Compound & Case & Method & Remark & Substitution energy (Ge taken from solid Ge, Ir returned to solid Ir) [eV] \\
\hline
Ge_Ir defect 3.5 Å beneath the Si-terminated (011) surface of IrSi & c > a > b cell setting & r²SCAN+rVV10 on rescaled rev-vdW-DF2 geometries & the same calculation in rev-vdW-DF2 missed its lab check on pure metals; a whole plane shifted sideways, so it may depend on the slab's size & 1.96 \\